DFT-r2SCAN gives ZrTi3Co4Ge4 [Pm] a mean Zr–neighbor distance (16 nearest neighbors) of 2.972 Å and a mean Ti–neighbor distance (16 nearest neighbors) of 2.941 Å.

DFT-r2SCAN predicts that Zr3TiCo4Ge4 (zirconium titanium cobalt germanide) [Pm, No. 6] has a mean Zr–neighbor distance (16 nearest neighbors) of 3.017 Å and a mean Ti–neighbor distance (16 nearest neighbors) of 2.986 Å.